DFT-LDA run on hexagonal La2Ni2I in No. 187, (11-20) face, film 6.1 angstroms in thickness finished: surface energy = 1.14 J/m2